The point defect Ta_Mo in tetragonal MoO2 (on 1 of 8 sublattice sites) was studied in PBE, where its density of states N(E) averaged over approximately EF ± 0.4 eV equals 0.395 states/eV per atom, its spin polarisation near the Fermi level equals 55.23 %, its total spin magnetic moment of the cell equals 14.98 Bohr magnetons and its largest local magnetic moment (spin contribution) equals 1.925 Bohr magnetons.
tetragonal Ni4Pt2CoMnMo8 in I4/mmm was studied in LDA, where its density of states N(E) averaged over approximately EF ± 0.4 eV equals 0.834 states/eV per atom, its spin polarisation near the Fermi level equals 2.01 % and its largest local magnetic moment (spin contribution) equals 0.602 Bohr magnetons.
trigonal Mo2TiVN4 in P-3m1 was studied in PBE, where its density of states N(E) averaged over approximately EF ± 0.4 eV equals 0.374 states/eV per atom.
Within vdW-DF2, cubic Ni3CoSi8 in Pm-3m is found to have a density of states N(E) averaged over approximately EF ± 0.4 eV of 0.212 states/eV per atom.
A neutral B interstitial in CaMgNi4 in F-43m (24-atom cell) was studied in PBEsol, where its density of states N(E) averaged over approximately EF ± 0.4 eV equals 0.804 states/eV per atom.
Within PBEsol, rhombohedral MoWB4 in R3m is found to have a density of states N(E) averaged over approximately EF ± 0.4 eV of 0.278 states/eV per atom.
A neutral F vacancy in CoTiF6 in Fm-3m (32-atom cell) was studied in r2SCAN (remark: not the ground state), where its density of states N(E) averaged over approximately EF ± 0.4 eV equals 0.381 states/eV per atom, its spin polarisation near the Fermi level equals -62.62 %, its total spin magnetic moment of the cell equals 11 Bohr magnetons and its largest local magnetic moment (spin contribution) equals 2.544 Bohr magnetons.
cubic SnRuBa2O6 in Fm-3m was studied in LDA (remark: doubtful), where its density of states N(E) averaged over approximately EF ± 0.4 eV equals 0.407 states/eV per atom and its spin polarisation near the Fermi level equals -55.27 %.
B substituting for C (site 2 of 2) in Si3CGe2 in Cm (16.7% B) was studied in r2SCAN, where its density of states N(E) averaged over approximately EF ± 0.4 eV equals 0.087 states/eV per atom.
Al substituting for Sn (next to 3 Ge and 1 Sn) in Sn5Ge3Si2 in R3m (20% Al) was studied in r2SCAN (remark: doubtful), where its density of states N(E) averaged over approximately EF ± 0.4 eV equals 0.211 states/eV per atom.
Zn substituting for Cu (site 2 of 2) in famatinite Cu3SbS4 in I-42m (8.33% Zn) was studied in PBE, where its density of states N(E) averaged over approximately EF ± 0.4 eV equals 0.384 states/eV per atom.
Within PBE, the point defect V_Ge (q = 0) in orthorhombic Ni2Sr2SiGe in Pmm2 (supercell of 24 atoms) is found to have a density of states N(E) averaged over approximately EF ± 0.4 eV of 0.731 states/eV per atom.
Within PW91, rhombohedral RuFeBiTiO6 in R3 is found to have a density of states N(E) averaged over approximately EF ± 0.4 eV of 0.575 states/eV per atom, a spin polarisation near the Fermi level of -52.71 % and a largest local magnetic moment (spin contribution) of 3.597 Bohr magnetons.
cubic Si4Ge3C in P-43m was studied in WC, where its density of states N(E) averaged over approximately EF ± 0.4 eV equals 0.107 states/eV per atom.
The point defect V_Au (q = 0) (next to 6 Au, 2 Pd and 4 Pt) in monoclinic Au2PdPt in P2/m (supercell of 32 atoms) was studied in PBE (remark: doubtful), where its density of states N(E) averaged over approximately EF ± 0.4 eV equals 0.733 states/eV per atom.
Within optB86b-vdW, hexagonal MoTiTe4 in P-6m2 is found to have a density of states N(E) averaged over approximately EF ± 0.4 eV of 0.433 states/eV per atom.
FeB-type ZrSi was studied in PBE, where its density of states N(E) averaged over approximately EF ± 0.4 eV equals 0.309 states/eV per atom.
Within RPBE+D3, Si substituting for Al (next to 4 Ag and 8 Al) in AgAl3 in P4/mmm (under -1% of biaxial strain in the (001) plane, 16.7% Si) is found to have a density of states N(E) averaged over approximately EF ± 0.4 eV of 0.355 states/eV per atom.
Within r2SCAN, tetragonal V4ScN5 in P4/mmm is found to have a density of states N(E) averaged over approximately EF ± 0.4 eV of 0.511 states/eV per atom.
Within r2SCAN, a neutral Ti vacancy in Hf3ZrTi2N6 in P-1 (24-atom cell) is found to have a density of states N(E) averaged over approximately EF ± 0.4 eV of 0.291 states/eV per atom.
A neutral As vacancy (next to 3 Al and 1 Ga) in GaAlNAs in P3m1 (32-atom cell) was studied in r2SCAN, where its density of states N(E) averaged over approximately EF ± 0.4 eV equals 0.122 states/eV per atom.
Within PW91, rhombohedral Ru2BiTiO6 in R3 (remark: doubtful) is found to have a density of states N(E) averaged over approximately EF ± 0.4 eV of 0.410 states/eV per atom and a spin polarisation near the Fermi level of -43.25 %.
cubic Al4YLa in F-43m was studied in SCAN, where its density of states N(E) averaged over approximately EF ± 0.4 eV equals 0.520 states/eV per atom.
Within PBE, the point defect Nb_W in bcc W (with 12.5% niobium) (remark: doubtful: the k-mesh, or the interpolation on it, may be too coarse) is found to have a density of states N(E) averaged over approximately EF ± 0.4 eV of 0.437 states/eV per atom.